DFT results

## MgPb2TeO6 (space group Fm-3m)
mBJ+SOC results
mean electron mass: 0.43 m_e